Computed values

monoclinic ZrO2 [P2_1/c, no. 14], Re_Zr, total spin moment of 0 μB in the -3 charge state and 1 μB in the -4 charge state, with a metastable structure in the -3 charge state by DD-r2SCAN (remark: one charge is never the lowest (negative U); a lower electronic state was found) -> transition level ε(4-/3-) measured from the VBM 4.49 eV, transition level ε(4-/3-) measured down from the CBM 1.52 eV
monolayer puckered SnS (free-standing) containing Sn_S by r2SCAN+rVV10 with spin–orbit coupling (remark: the same atoms are lower as another defect; an unsure charge correction; such values missed their lab check) -> transition level ε(+/2+) measured from the VBM 0.29 eV, transition level ε(+/2+) measured down from the CBM 1.49 eV, ε(+2/+1) vs. vacuum -4.67 eV
V_W vacancy in freestanding 1L-WSe2 (2H phase) at biaxial strain ε = +4% (tensile) by r2SCAN+rVV10 (remark: such values missed their lab check) -> transition level ε(2-/-) measured from the VBM 1.52 eV, transition level ε(2-/-) measured down from the CBM -0.41 eV, ε(-1/-2) vs. vacuum -3.88 eV
hexagonal La2O3, Sn_La by DD-RSH-CAM (remark: r2SCAN misplaces the host's 4f levels; the host's gap may be too wide; this method missed its lab check) -> transition level ε(-/+) measured from the VBM 3.73 eV, transition level ε(-/+) measured down from the CBM 2.55 eV
Mo atom dissolved interstitially in amorphous GeO2, cell average, taking the minimum-energy configuration from each cell by r2SCAN+rVV10 on r2SCAN geometries (remark: not checked against measurements; a learned potential made the glass) -> transition level ε(2+/3+) measured from the VBM 1.26 eV, transition level ε(+/2+) measured from the VBM 1.71 eV, transition level ε(0/+) measured from the VBM 3.06 eV
Al atom adsorbed on the surface of a freestanding 1T-HfSe2 monolayer by r2SCAN+rVV10 (remark: a shallow level, mostly set by the cell's size; depends on the cell's size; such values missed their lab check) -> transition level ε(0/+) measured from the VBM 0.75 eV, donor ionization energy (0/+) 0.21 eV, ε(+1/0) vs. vacuum -5.15 eV
diamond cubic Si [Fd-3m], interstitial Al by G₀W₀@r2SCAN + r2SCAN relaxation energies (remark: a charge may not be stable; a lower state may be missing; not converged with the cell's size; not checked against measurements) -> transition level ε(+/2+) measured from the VBM 0.35 eV; vs expt.: Si (Fd-3m): defect level above the valence band 0.17 eV (for Al, interstitial Al, tetrahedral site, double donor (+/++), approximate, DLTS and EPR)
a vacancy of Se beside a vacancy of Se in free-standing monolayer PdSe2 (pentagonal) by r2SCAN+rVV10 (remark: such values missed their lab check) -> transition level ε(2-/-) measured from the VBM 2.23 eV, transition level ε(2-/-) measured down from the CBM -0.62 eV, ε(-1/-2) vs. vacuum -3.38 eV
4H-SiC [P6_3mc, no. 186], Rh_i, total spin moment of 2 μB in the +1 charge state and 1 μB in the 0 charge state, with a metastable structure in the +1 charge state by HSE06 -> transition level ε(0/+) measured from the VBM 0.84 eV, donor ionization energy (0/+) 2.30 eV
C_Cl in free-standing monolayer BiOCl by r2SCAN+rVV10 (remark: the same atoms are lower as another defect; such values missed their lab check) -> transition level ε(2-/2+) measured from the VBM 2.38 eV, transition level ε(2-/2+) measured down from the CBM 0.82 eV, ε(+2/-2) vs. vacuum -5.33 eV
alpha-quartz SiO2 [P3_221, no. 154], B_i, ground-state configuration in each charge state by DD-r2SCAN (remark: a doubtful state; not checked against measurements) -> transition level ε(+/3+) measured from the VBM 4.37 eV, d(ET − EV)/dp, +3/+1 level 95 meV/GPa, shift per unit pressure of the (+3/+1) trap depth measured from the conduction band edge, EC − ET 34 meV/GPa
β-Si3N4, Zn_Si, spin magnetic moments of 1 and 2 μB in charge states +1 and 0, respectively by HISS (remark: the spin is unsure; this method missed its lab check) -> transition level ε(0/+) measured from the VBM 0.32 eV, donor ionization energy (0/+) 6.30 eV